DFT results

| Compound | Theory | Remark | Thermodynamic threshold (T = 0 K) [eV] |
|---|---|---|---|
| gas-phase electron-impact dissociative ionization e + Pt(CO)2(PH3) → Pt(CO)2⁺ + PH3 + 2e | PBE0-D3(BJ)//ωB97X-D3(BJ) | not checked against measurements | 10.01 |
| dissociative electron attachment to gas-phase AuF producing Au⁻ and F | B2GP-PLYP-D3(BJ)//ωB97X-D3(BJ) | not checked against measurements | 0.77 |